{"formula": "SbSI", "sg": "C2/m", "case": "point defect Te_I, 1 in every 12 substituted", "xc": "DFT-LDA", "remark": "doubtful: it includes the strain energy of another functional's geometry", "substitution energy [eV]": 2.04}
{"formula": "D022 Al3Ti", "case": "point defect Fe_Ti, 1 in every 9 substituted", "xc": "DFT (PBEsol)", "substitution energy [eV]": 1.29}
{"formula": "Bi2CsBr7", "sg": "P-1", "case": "point defect Pb_Bi (site 2 of 2), 1 in every 8 substituted", "xc": "DFT (PBEsol)", "substitution energy [eV]": 0.80}
{"formula": "GaCr8Ta3", "sg": "P3m1", "case": "point defect Fe_Cr (site 2 of 4), 1 in every 24 substituted", "xc": "optB88-vdW", "remark": "doubtful: it includes the strain energy of another functional's geometry", "substitution energy [eV]": -0.40}
{"formula": "C40 WSi2", "case": "point defect P_Si, 1 in every 18 substituted", "xc": "DFT (PBEsol)", "substitution energy [eV]": 1.06}
{"formula": "Bi2SrO6", "sg": "P-31m", "case": "point defect Hf_Bi, 1 in every 6 substituted", "xc": "vdW-DF-cx", "substitution energy [eV]": -6.58}
{"formula": "PtNbSi", "sg": "Pnma", "case": "point defect Cu_Pt, 1 in every 8 substituted", "xc": "DFT (PBEsol)", "substitution energy [eV]": 1.06}
{"formula": "Cu7Ag", "sg": "Cmmm", "case": "point defect Li_Ag, 1 in every 4 substituted", "xc": "PET-MAD-S 1.6 (machine-learned potential)", "substitution energy [eV]": -0.51}